crystal, symmetry, theory, result
Hf2ZrFeCu2Al3, "Amm2, no. 38", r2SCAN meta-GGA, worst-axis ρ0λ 29.1 ×10⁻¹⁶ Ω m²
Mn2NiAl, "I-4m2, no. 119", r2SCAN meta-GGA, worst-axis ρ0λ 27.1 ×10⁻¹⁶ Ω m²; spin polarization P of the electric current 21 %
Sn3Sb, "C222, no. 21", r2SCAN+rVV10, worst-axis ρ0λ 9.53 ×10⁻¹⁶ Ω m²
BaZnAlGe2, "I-4m2, no. 119", r2SCAN meta-GGA, worst-axis ρ0λ 23.2 ×10⁻¹⁶ Ω m²
HfTi2C2, "R-3m, no. 166", r2SCAN meta-GGA, worst-axis ρ0λ 21.1 ×10⁻¹⁶ Ω m²
Ti4Ir3Zn, Fmmm, r2SCAN meta-GGA, worst-axis ρ0λ 16.5 ×10⁻¹⁶ Ω m²
Zn2AuTe3, "Cc, no. 9", r2SCAN+rVV10, worst-axis ρ0λ 40.7 ×10⁻¹⁶ Ω m²
Ta5AlGe2, "I4/mcm, no. 140", r2SCAN meta-GGA, worst-axis ρ0λ 42.2 ×10⁻¹⁶ Ω m²
Eu4Bi2O, I4/mmm, r2SCAN+rVV10, worst-axis ρ0λ 444 ×10⁻¹⁶ Ω m²; spin polarization P of the electric current 100 %
YRu2Al10, "Cmcm, no. 63", r2SCAN meta-GGA, worst-axis ρ0λ 46.1 ×10⁻¹⁶ Ω m²
Y4CoIr, "C2/c, no. 15", r2SCAN meta-GGA, worst-axis ρ0λ 58.6 ×10⁻¹⁶ Ω m²; spin polarization P of the electric current -38 %
Cu6GaAl3, "P21/m, no. 11", r2SCAN meta-GGA, worst-axis ρ0λ 12.5 ×10⁻¹⁶ Ω m²